Simulation summary

| Formula | Case | Method | Remark | log10 k<sub>fwd</sub> (s⁻¹ per site, unit coverages) at 200 °C | log10 k<sub>fwd</sub> (s⁻¹ per site, unit coverages) at 300 °C | log10 k<sub>fwd</sub> (s⁻¹ per site, unit coverages) at 400 °C |
|---|---|---|---|---|---|---|
| Ir(CH<sub>2</sub>CHCH<sub>2</sub>)(CO)<sub>3</sub>* + O* → Ir(CO)<sub>3</sub>* + CH<sub>2</sub>CH(CH<sub>2</sub>)O* on Ir(111) predosed to 7.4 O per nm² | 1.61 nm² surface supercell | harmonic transition-state theory on optB88-vdW//rev-vdW-DF2 | the same calculation in rev-vdW-DF2 missed its lab check on clean surfaces' barriers; a ligand is bound by another atom than usual; an adsorbed state may be short-lived; the barrier may be far too high, as the path may not begin at the reactant's lowest pose; a lower path, on which other bonds change too, may exist; the barrier may be too low, as DFT didn't follow the whole path; a lower path may have been missed; may be too fast, as any rise to the separated fragments isn't counted | -15.4 | -10.2 | -6.5 |
| reaction MoCp(CO)2(NO)* + O* → MoCp(CO)(NO)* + CO2* on Mo(110) precovered with 4.6 O per nm² | 1.75 nm² surface supercell | harmonic transition-state theory on optB88-vdW//rev-vdW-DF2 | the same calculation in rev-vdW-DF2 missed its lab check on clean surfaces' barriers; the barrier may be too high, as the path starts above the reactants' lowest state; may be too fast, as any rise to the separated fragments isn't counted | -19.9 | -14.1 | -10.0 |